Task: estimate the DFT (r2SCAN) result for ordered Cs<sub>0.5</sub>Rb<sub>0.5</sub>InI<sub>3</sub> (Cm) (in the CsRbIn<sub>2</sub>Br<sub>6</sub> lattice).
Answer: lowest q = 0 optical phonon frequency ν<sub>opt</sub> (minus sign if imaginary) 22.76 cm⁻¹, direction-averaged optical dielectric constant 3.974 and polarization-averaged long-wavelength refractive index 1.994

Q: What does SCAN0 give for ordered Sc<sub>0.6</sub>Al<sub>0.4</sub>N (R-3m) (+3% isotropic strain within the (0001) plane)?
A: The calculated electronic band gap is 2.56 eV.

Task: estimate the QSGW result for KBeAs (P-6m2) (in the KBeP lattice).
Answer: calculated minimum direct band gap 2.171 eV

Task: estimate the SCAN result for Ca<sub>2</sub>BiSb<sub>2</sub> (Immm) ((100) plane strained biaxially by +2.4%, remaining dimensions unchanged).
Answer: calculated electronic band gap 0.00 eV